Task: estimate the an optimally tuned hybrid (PBE-based) result for CsScS2 in I-42d.
Answer: tuned share of exact exchange at short range 33.4 % and spread of the Wannier function that it's tuned on 2.36 Å²

Task: estimate the GGA-PBE result for Ba2GdBiO6 in C2/m.
Answer: density 7.39 g/cm³, energy above competing phases -76 meV/atom and cohesive energy 5.26 eV/atom

Task: estimate the r2SCAN+rVV10 result for NiFe2S2 in C2.
Answer: density 5.43 g/cm³, energy above competing phases 161 meV/atom, cohesive energy 4.47 eV/atom and states at Fermi level 0.13 per eV per atom

Task: estimate the r2SCAN+rVV10 result for beta-K₂Te₂.
Answer: formation energy -1.0 eV per atom

Task: estimate the r2SCAN linear response result for Rb₂NiPdF₆ in P4/mmm.
Answer: magnon bandwidth by linear response 335 meV, Curie-Weiss temperature by linear response -626 K, magnon speed by linear response 68.7 km/s and mean-field Néel temperature by linear response 856 K

Q: What does GGA-PBE give for DyPt₂In in P6₃/mmc?
A: The volume is 21 Å³ per atom.

Q: What does r2SCAN+U give for AlCrTaO6 in P42nm?
A: The magnetic moment is 0.2 μB per atom.

Task: estimate the HSEsol result for SrZn₂As₂ in I4/mmm.
Answer: computed least direct gap 1.09 eV, density 5.75 g/cm³ and energy above competing phases 77 meV/atom